DFT results

We ran DFT (PBEsol) on the (11-20) surface of Si2CGe [P3m1] (3.5 Å film) and found that its surface energy is 0.8 J/m².
We ran HSE06 hybrid DFT on a 2D slab of MoS2 (molybdenum sulfide) and found that its computed band gap is 2.3 eV.
When Cd_Sb[0] in Au1 Cd2 Sb1 Te5 [P3m1] (36-atom cell) is calculated with PBE+D3(BJ), the mean outward shift of the defect site's first shell of neighbours is -0.052 Å and the largest shift of a host atom is 0.118 Å.
We ran DFT (PBEsol) on the (110) face of SrMgSe2 (strontium magnesium selenide) [P4/mmm] (14.8 Å film) and found that its computed smallest direct gap is 0.972 eV.
When rock-salt BaS(001) surface [Fm-3m] (9.6 Å film) is calculated with DFT (PBE), the surface energy is 0.3 J/m².
When C1 Si8 Sn3 [C222] is calculated with PET-OMat-S (machine-learned potential), the bulk modulus is 77 GPa.
When corundum-type Rh2O3(0001) surface (4.7 Å film) is calculated with HSE06 hybrid DFT, the work function is 5.2 eV.
We ran mBJ on ordered Cs0.5Li1.5S [P-3m1] and found that its electron effective mass is 0.57 electron masses.
When ordered In2.5Al0.5NSb2 [Pm] is calculated with r2SCAN meta-GGA, the density is 5.870 g/cm³, the mean distance to the nearest neighbour is 2.390 Å, the lattice constant a is 7.382 Å, the lattice constant b is 4.163 Å, the lattice constant c is 10.27 Å and the β of the conventional cell is 90.71 °.
We ran DFT-LDA on the (10-10) surface of HfTa2C3 [P-3m1] (11.0 Å film) and found that its work function is 4.7 eV.
In the lab, NbC (Fm-3m) shows a mean surface energy of 2.35 J/m². When the (10-10) surface of NbC [P63/mmc] (10.7 Å film) is calculated with DFT (PBE) (remark: doubtful: it includes the strain energy of another functional's geometry), the surface energy is 2.5 J/m².
When MoAs [P63/mmc] is calculated with DFT (PBE), the density of states within about 0.4 eV of the Fermi level is 0.486 states/eV per atom.
We ran optB88-vdW on TiAl3O6 (titanium aluminum oxide) [R3] and found that its magnetic moment is 0.1 μB per atom.
When a sheet of 2H-VS2 [P63/mmc] (1 layer) is calculated with DFT-LDA, the magnetic moment is 0.0 μB per atom.
We ran DFT (PBEsol) on a 2D slab of Cl18 Pb2 Si1 Zn3 and found that its ionization energy is 7.7 eV.
We ran DFT (PBE) on V_Cr[0] in a sheet of Cr1 Si1 Te3 (30-atom cell, from the pure elements) (remark: doubtful: it includes the strain energy of another functional's geometry) and found that its formation energy is 2.0 eV.
When the (001) surface of B20 CoSi [P213] (8.8 Å film) is calculated with MACE-MPA-0+D3(BJ) (machine-learned potential), the surface energy is 2.8 J/m².
We ran DFT (PBEsol) on ordered Ta0.5Nb0.5Al3 [P4/mmm] and found that its lattice constant a is 3.823 Å and its lattice constant c is 8.532 Å.
We ran rVV10 on Pb1 Se2 Sn1 Te1 [R3m] and found that its lattice constant a is 4.216 Å and its lattice constant c is 29.52 Å.
When C1 Hf1 N2 Zr2(10-10) surface [P-3m1] (11.2 Å film) is calculated with DFT (PBEsol), the mean distance to the nearest neighbour is 2.171 Å, the distance between the film's outermost nuclei is 9.932 Å and the shortest distance between two atoms is 2.016 Å.
We ran r2SCAN meta-GGA on tetragonal CuZr2(001) surface (16.6 Å film) and found that its density of states within about 0.2 eV of the Fermi level is 1.268 states/eV per atom.
We ran DFT (PBEsol) on the (11-20) face of CsLuS2 (cesium lutetium sulfide) [P63/mmc] (9.9 Å film) and found that its mean distance to the nearest neighbour is 2.773 Å, its distance between the film's outermost nuclei is 9.252 Å and its shortest distance between two atoms is 2.515 Å.
We ran DFT (PBE) on Te_Se[0] in ordered CdSe0.5Te0.5 [P-4m2] (32-atom cell) and found that its mean outward shift of the defect site's first shell of neighbours is 0.131 Å and its largest shift of a host atom is 0.132 Å.
When 2H delafossite CuAlO2(11-20) surface (4.3 Å film) is calculated with WC (remark: doubtful: it includes the strain energy of another functional's geometry), the surface energy is 1.8 J/m².